Compound, Space group, System, Method, Remark, Result
O vacancy at the 180° domain boundary on the (010) plane in polar Pca2₁ HfO2, -, "with the tetragonal pattern kept and the polar layers in register, charge +2, defect at (0.25, 0.75, 0.25) of the non-polar parent's cell, 3-fold O site, one defect per 53 Å² of wall", r2SCAN on r2SCAN+rVV10 geometries, "not checked against measurements; the wall slides freely from some places; the wall is held partway through a step, so it depends on the defects' spacing; uncorrected for its images' field, which can attract the wall", defect–domain-wall binding energy (positive = attractive) 0.522 eV
the gas-phase dissociative ionization e⁻ + RuO3F → RuO3⁺ + F + 2 e⁻, -, -, ωB97M-V//ωB97X-D3(BJ), not checked against measurements; the double hybrid and the other functionals disagree, 0 K thermochemical threshold energy 13.97 eV
one Ag atom on free-standing monolayer 1H-TaS2 with one S vacancy in the upper face, -, -, r2SCAN+rVV10 on rev-vdW-DF2 geometries, "not checked against measurements; from below, a trap on the path costs more to leave; noisy, as this method makes the sheet falsely magnetic", "ΔE‡ for downward passage through the sheet, relative to the landing site on the upper face 3.84 eV; penetration barrier from below, relative to the landing site 2.93 eV"
a-In-Zn-O (cation ratio In:Zn = 1:1), -, "O atom (bonded to 2 In and 2 Zn; 3.53 Å from the defect) at an O vacancy (charge 0; the missing O was bonded to 1 In and 3 Zn; nearest metals Zn at 1.5 Å, Zn at 1.7 Å, Zn at 1.7 Å, Zn at 2.7 Å and In at 3.0 Å)", r2SCAN meta-GGA, not checked against measurements; a learned potential made the glass; it may ionize in a larger cell; includes a lasting rearrangement of the glass; with the core hole its sign may differ, "initial-state O 1s core-level shift (CLS) from the mean O binding energy in the defect-free film -0.05 eV; initial-state contribution to the O 1s binding energy shift, referenced to the same atom with no defect present -0.09 eV"
amorphous form of In2O3, -, "O atom (bonded to 3 In; 3.03 Å from the defect) (the lower in shift of 2 such) at an O vacancy (charge 0; the missing O was bonded to 4 In; nearest metals In at 1.6 Å, In at 1.8 Å, In at 2.2 Å, In at 2.5 Å and In at 3.6 Å)", r2SCAN meta-GGA, not checked against measurements; a learned potential made the glass; with the core hole its sign may differ, "initial-state O 1s core-level shift (CLS) from the mean O binding energy in the defect-free film -0.69 eV; initial-state contribution to the O 1s binding energy shift, referenced to the same atom with no defect present 0.24 eV"
dissociation of adsorbed SiClI into SiI* and Cl* on Si-terminated NbSi2(10-12), -, -, optB88-vdW//rev-vdW-DF2, not checked against measurements; a pose with a barely broken bond is lower, ΔE_rxn (species adsorbed separately) -0.80 eV
"thermal ALD of Mo on Mo(110) from MoH2Cp2, then NH3", -, "doses: 10 Pa for 2 s then 100 Pa for 10 s, with 5 s purges", a mean-field microkinetic model on optB88-vdW//rev-vdW-DF2 (worse than guessing on published processes), "this model missed its lab check; the model has no sink for the precursor's carbon, so any that stays limits growth; no growth of Mo, with solid C favoured; that may be false, as this functional puts deposition too far uphill; not yet steady", net per-cycle Mo growth at 100 °C 0.00 atoms/nm²
lone zirconium atom on a free-standing one-layer 1H-MoSe2 membrane with one vacant Se column (two Se atoms missing), -, -, RPBE on r2SCAN+rVV10 geometries, not checked against measurements; leaving the opening costs more, "Eb for penetration through the sheet, from the landing site 2.45 eV"
gas-phase dissociation GaH(OiPr)⁻ → GaH + OiPr⁻, -, -, ωB97M-V//ωB97X-D3(BJ), not checked against measurements, ΔE of dissociation at 0 K 2.17 eV
α-quartz silicon dioxide, #154, "sulfur-for-oxygen substitution adjacent to a silicon vacancy defect, charge 0, atom: O with 2 Si at 1.63 to 1.78 Å, 1.7 Å from the defect", PBEsol ΔSCF on r2SCAN geometries, such values missed their lab check, O 1s BE shift vs. pristine crystal -1.25 eV
the reaction CHCH(O)CHC* + O* → CCHCH(C)O* + OH* on Ru(0001), -, -, harmonic transition-state theory on r2SCAN+rVV10//rev-vdW-DF2, the same calculation in rev-vdW-DF2 missed its lab check on barriers, "log10(kf/s⁻¹) at 200 °C, per site at unit coverages -3.6; log10(kf/s⁻¹) at 300 °C, per site at unit coverages -0.6; log10(kf/s⁻¹) at 400 °C, per site at unit coverages 1.5; log10 of the site-normalized backward rate constant in s⁻¹ at unit coverages, 300 °C 3.0"
aqueous oxidation of the Si-H bond of Si(SiH3)3-H (a cluster model of silicon) by H2O2 with F⁻, -, "3 further explicit waters, etchant at 1 mol/L, its parts already together, multistep oxidation", ωB97M-V/SMD//B3LYP-D4, this method missed its lab check, ΔG‡ at 25 °C (maximum rise in G from the reactants or any prior minimum) 127.4 kJ mol⁻¹; log10 of the pseudo-first-order Eyring rate constant per bond in s⁻¹ at 25 °C and 1 mol/L preassociated etchant -9.5